With PW91, we obtain for the (010) surface of LiAsSe2 (Cc) (10.8 Å film) (remark: doubtful: it includes the strain energy of another functional's geometry) a surface energy of 0.15 J/m2. With TPSS, we obtain for a sheet of MnBi2Te4 (R-3m) (2 layers) a net moment of 0.71 μB/atom. With PBE+D3(BJ), we obtain for Se_S⁰ (site 4 of 5) in Mo4S5Se3 (Pm) (supercell size: 24 atoms) a mean outward shift of the defect site's first shell of neighbours of 0.025 Å and a largest shift of a host atom of 0.027 Å. Calculations on the (001) surface of HfZr2N3 (I4/mmm) (6.8 Å film) with PBE (remark: doubtful: it includes the strain energy of another functional's geometry) yield a surface energy of 1.44 J/m2.